WC gives CaCr₂S₄ (space group No. 10) (parallel magnetic moments) a largest local spin magnetic moment μ_spin of 2.750 μB.
HSE06 gives CdGd₃O (space group No. 166) (uniaxial strain ε = -2% along [0001]) a net magnetization of 0.00 Bohr magnetons per atom.
SevenNet-l3i5 (machine-learned potential) predicts that ordered Si₁.₅Ge₀.₅C (space group No. 8) (remark: without LO-TO splitting) has a highest phonon wavenumber at q = 0 (without LO–TO splitting) of 702 cm^-1.
PBEsol predicts that SnZrO₃ (space group No. 99) has a formation enthalpy of -2.49 eV atom⁻¹.
HLE16 predicts that MnNiCl₆ (space group No. 162) has a net magnetization of 0.62 Bohr magnetons per atom.
PBEsol gives V₂Cu₃Ni₃ (space group No. 47) a volume of 11.5 Å^3/atom.
DD-RSH-CAM gives Al₄CO₄ (space group No. 36) a calculated min. direct gap of 6.673 eV and a median of the optical transition energies of 12.21 eV.
r2SCAN gives YZnAl (space group No. 194) (-3.6% (0001) biaxial strain) a cell parameter a of 4.266 Å, a cell length c of 7.597 Å, a mass density of 5.027 g/cm³, an average nearest-neighbor distance of 2.679 Å, a minimum first-shell distance around Al of 2.463 Å and a maximum first-shell Al–neighbour separation r_max of 2.463 Å.